DFT results

compound & case & functional & remark & adsorption energy before reaction (negative if bound) [eV] & reaction energy (from the separated reactants to the product) [eV] \\
\hline
otherwise H-covered Si(001)-2×1 & reaction Si2H6(g) → SiH3* + SiH3* (dissociative adsorption) at neighbouring atoms of two dimers in one row (bare Si and bare Si), 2.36 nm² cell & HSE06-D3(BJ)//r2SCAN+rVV10 & not checked against measurements & -0.58 & -2.97 \\